DFT results

Ba₃Te₂S [P3̄m1, #164], holes / r2SCAN + spin-orbit coupling / Seebeck coefficient at 600 K (doping 1e+18 per cm³): 552 μV/K / Seebeck coefficient at 600 K (doping 1e+19 per cm³): 357 μV/K / Seebeck coefficient at 600 K (doping 1e+20 per cm³): 186 μV/K / Seebeck coefficient at 600 K (doping 1e+21 per cm³): 89 μV/K
La₂MnCuAs₂O₂ [P4̄m2, #115], at 300 K / r²SCAN / frequency below which heat is carried in 100 nm grains (50%): 77 cm-1 / frequency below which heat is carried in 100 nm grains (90%): 351 cm-1
MnP4 [Cc] / r²SCAN (remark: signs depend on the cell's orientation) / Pockels coefficient (r33): -1.48 pm/V / Pockels coefficient (r31): -0.84 pm/V / Pockels coefficient (r53): -0.84 pm/V / Pockels coefficient (r11): -0.63 pm/V / Pockels coefficient (r23): -0.44 pm/V / Pockels coefficient (r42): -0.36 pm/V
NaBa₂ReO₆ [Fm3̄m, #225], holes / r2SCAN + spin-orbit coupling / highest power factor over relaxation time (300 K): 34 ×10¹⁰ W/(m K² s) / highest power factor over relaxation time (600 K): 50 ×10¹⁰ W/(m K² s) / highest power factor over relaxation time (900 K): 53 ×10¹⁰ W/(m K² s)
SrGeN₂ [C2/c, #15], at 300 K / r²SCAN / frequency below which heat is carried (50%): 72 cm-1 / frequency below which heat is carried (90%): 216 cm-1
PdTi₂S₄ [C2/m, #12] / r²SCAN / electron phonon coupling lambda: 0.32 / three lowest branches share of lambda: 44 % / superconducting temperature: 0.00 K / superconducting temperature anisotropic: 0.11 K / Sommerfeld coefficient with phonon enhancement: 4.8 mJ/(K² mol of formula units) / states of both spins at Fermi level: 0.22 per eV per atom
BaSnTeO₆ [P3̄1c, #163] / r²SCAN / mean phonon frequency (Ba): 92 cm-1 / mean phonon frequency (Sn): 210 cm-1 / mean phonon frequency (Te): 255 cm-1 / mean phonon frequency (O): 453 cm-1
Al₈C₃N₄ [R3̄m, #166], conduction electrons / HSE06 + spin-orbit coupling / Seebeck coefficient at 900 K (doping 1e+18 per cm³): -16 μV/K / Seebeck coefficient at 900 K (doping 1e+19 per cm³): -16 μV/K / Seebeck coefficient at 900 K (doping 1e+20 per cm³): -17 μV/K / Seebeck coefficient at 900 K (doping 1e+21 per cm³): -27 μV/K
Zr5Sn3N [P63/mcm] / r²SCAN / root mean square Fermi speed: 0.30 ×10⁶ m/s / coupling weighted logarithmic mean phonon energy: 16 meV / coupling weighted root mean square phonon energy: 21 meV / lambda times mean square phonon energy: 200 meV² / phonon energy below which half of lambda lies: 14 meV / highest phonon energy: 63 meV
La₃TaO₇ [Cmmm, #65], conduction electrons / r2SCAN + spin-orbit coupling / Seebeck coefficient at 900 K (doping 1e+18 per cm³): -721 μV/K / Seebeck coefficient at 900 K (doping 1e+19 per cm³): -522 μV/K / Seebeck coefficient at 900 K (doping 1e+20 per cm³): -325 μV/K / Seebeck coefficient at 900 K (doping 1e+21 per cm³): -135 μV/K
Zn₂PtO₄ [P4₃22, #95] / r²SCAN / mean on site force constant (Zn): 153 N/m / mean on site force constant (Pt): 709 N/m / mean on site force constant (O): 232 N/m
ZnNiFe4O8 [R3m] / r2SCAN+U / highest phonon frequency: 684 cm-1 / mean phonon frequency: 357 cm-1 / Debye temperature of the mean phonon frequency: 685 K / widest phonon gap: 0 cm-1 / zero point energy: 66.4 meV/atom / isochoric specific heat at 298 K: 0.565 J/(g K)